First-principles data

PBE0-D3(BJ)//ωB97X-D3(BJ) predicts that gaseous Zr(O)H (name: hydridooxozirconium) (remark: not checked against measurements) has a vertical ionisation energy (VIE) of 7.12 eV, an adiabatic IP of 7.05 eV, a VEA of 1.02 eV, an adiabatic EA of 1.13 eV and a vertical electron detachment energy of the anion of 1.17 eV. PBEsol ΔSCF on r2SCAN+rVV10 geometries predicts that an O atom (in C9H17HfN2O3; bonded to O and C; one of 2 alike) of the adsorbed product of the step O-Hf(C5H5)(NMe2)2* + O3 → O-Hf(NMe2)2(C5H5O3)* (earlier: HfCp(NMe2)3 binds at O-H and loses NMe2 as HNMe2) on hydroxylated (-111) surface of monoclinic HfO2 with 2.3 terminal and 2.3 bridging OH groups per nm² (coverage 0.76 per nm²) (remark: not checked against measurements; the product may have lower forms; less sure, as electrons probably drifted into a level that the hole pulls down) has an O 1s binding energy shift relative to O bonded to O in gas-phase O3 of -3.32 eV. transition-state theory on PBE0-D3(BJ) predicts that the gas-phase reaction Ni(dmamp)2 + HF → NiF(dmamp) + Hdmamp (dmamp: 1-dimethylamino-2-methyl-2-propoxo) (remark: not checked against measurements; the saddle lies below the separated products; a ground state's spin is unsure; the reactants first form a complex; the products need a change of spin; the barrier from the reactants' complex may be much higher) has a log10 of the pseudo-first-order rate coefficient (s⁻¹) at 200 °C under 100 Pa of the co-reactant of 6.5, a log10 of the pseudo-first-order rate coefficient (s⁻¹) at 300 °C under 100 Pa of the co-reactant of 5.9 and a log10 of the pseudo-first-order rate coefficient (s⁻¹) at 400 °C under 100 Pa of the co-reactant of 5.4. r2SCAN+rVV10//rev-vdW-DF2 predicts that decomposition of surface-bound CHNH to HCN* and H* on Ru/Si-terminated CsCl-type RuSi (110) (remark: not checked against measurements) has a reaction energy E_rxn, non-interacting separate adsorbates of 0.58 eV. DFT-r2SCAN predicts that V/N co-doped HfO2 (antipolar o-phase, Pbca, 6.25% V on cation sites, 3.12% N on anion sites) (stress-free, one quasi-random Hf30V2O62N2 cell) (remark: not checked against measurements) has a shortest edge length of the pseudo-cubic unit cell of 4.989 angstrom, an intermediate edge length of the pseudocubic cell of 5.052 angstrom and a maximum pseudocubic lattice parameter of 5.213 angstrom. DFT-r2SCAN gives an O atom (bonded to 4 Zn; 3.04 Å from the defect) at interstitial H (charge +1; as a hydroxyl; nearest metals Zn at 2.3 Å, Zn at 2.4 Å, Zn at 2.5 Å, Zn at 2.7 Å and Zn at 2.7 Å) in amorphous gallium-zinc oxide (1:5 Ga:Zn) (remark: not checked against measurements; a learned potential made the glass; includes a lasting rearrangement of the glass; without the cell's charged background, about 0.2 eV higher per unit of positive charge; with the core hole its sign may differ) an initial-state chemical shift of the O 1s binding energy from its mean in the defect-free film of 0.36 eV and an initial-state O 1s core-level binding energy shift relative to the same atom in the defect-free structure of -0.02 eV. HSE06 on r2SCAN geometries gives an O atom (bonded to 1 Ga and 3 Zn; 3.24 Å from the defect) at an O vacancy (charge 0; the missing O was bonded to 1 Ga and 3 Zn; nearest metals Zn at 1.4 Å, Zn at 1.6 Å, Zn at 2.0 Å, Ga at 2.5 Å and Zn at 2.9 Å) in In-Ga-Zn oxide (amorphous, 1:3:6 metal atomic ratio) (remark: such values missed their lab check; a learned potential made the glass) an electric quadrupole coupling constant C_Q of the O-17 nucleus of -5.12 MHz. transition-state theory on optB88-vdW//r2SCAN+rVV10 predicts that the reaction HfCl4 → HfCl3* + Cl* at a full inhibitor layer of pyridine (bound by pyridine → pyridine*; 2.5 per nm²) on Ru(0001) (clean surface) (1.57 nm² cell, gas at 10 Pa) (remark: not checked against measurements; the inhibitors move aside, over an unknown barrier; with estimated vibrations) has an Arrhenius activation energy Ea with the adsorbed state as initial state, T = 250 °C of 0.36 eV, a log10 of the rate constant from the adsorbed state in s⁻¹ at 250 °C of 9.6, a log10 kr (reverse reaction, kr in s⁻¹) at 250 °C of 2.3 and a log10 of the one-way (forward) rate per site in s⁻¹ at 250 °C, with no reverse reaction of 4.1.